DFT results

r2SCAN on HSE06 geometries predicts that aluminum-site vanadium in alpha-alumina (charge 0, spin 1, about C3 symmetry, nucleus: V with 6 O at 1.94 to 2.03 Å, part of the defect and with the most spin) (remark: not checked against measurements) has a quadrupole coupling constant e²qQ/h for ⁵¹V of -8.58 MHz.